Computed values

Ca2Mg3Au2Ga intermetallic in Cm, monoclinic, neutral Mg vacancy (V(Mg)) (next to 3 Au, 5 Ca and 4 Mg), 48-atom cell, from the pure elements
functional: vdW-DF-cx
remark: doubtful: it includes the strain energy of another functional's geometry
defect formation enthalpy ΔHf: 1.6 eV

Fe3Co2Si3 in Cmmm
functional: PBEsol+DMFT
maximum PM-phase persistent d-shell moment: 2.337 Bohr magnetons
instantaneous d-shell moment (maximum over sites): 2.586 Bohr magnetons

Mo2S2SeTe in C2/m, sheet, 3 layers
functional: r2SCAN+rVV10
directionally averaged hole effective mass (harmonic mean): 1.055 m_0

Ba2 Bi1 Ca2 O1 P1 in I4mm, tetragonal, neutral P vacancy (V(P)), 35-atom cell, from the pure elements
functional: r2SCAN+D3(BJ)-ATM
remark: doubtful: it includes the strain energy of another functional's geometry
defect formation enthalpy ΔHf: 4.1 eV

Y10Ga3Bi3 intermetallic in P-62m, hexagonal
functional: BEEF-vdW
density of electronic states g(E) within roughly 0.4 eV on either side of the Fermi level: 0.794 states/eV per atom

ordered In0.5Ga0.125Al0.375P in Pm, monoclinic, neutral In vacancy (V(In)) (site 4 of 4), 32-atom cell, from the pure elements
functional: optB86b-vdW
remark: doubtful: it includes the strain energy of another functional's geometry
defect formation enthalpy ΔHf: 3.5 eV

hexagonal K3Bi in P6_3/mmc, hexagonal, (0001)-oriented surface, 16.3 Å film
functional: HISS+SOC
E_vac − E_CBM: 2.0 eV

Ni3Cd4 in I4/mmm
functional: DFT (r2SCAN)
density of electronic states g(E) within roughly 0.4 eV on either side of the Fermi level: 0.493 states/eV per atom

AgAl in Fd-3m, (001) surface, 10.0 Å film
functional: MS-PBEl
remark: doubtful: it includes the strain energy of another functional's geometry
surface formation energy: 1.1 J m-2

BaAg2GaSn intermetallic in P4/nmm, tetragonal
functional: hybrid DFT (HSE06)
E_form: -0.3 eV/atom

Hf2VS4Se2 in C2/m, sheet, 1 layer
functional: DFT-LDA
net spin moment: 0.1 μB/atom

Zn3Al2Te6 in R3, neutral Al vacancy (site 2 of 2), 33-atom cell, from the pure elements
functional: MACE-MPA-0 (machine-learned potential)
defect formation enthalpy ΔHf: 3.0 eV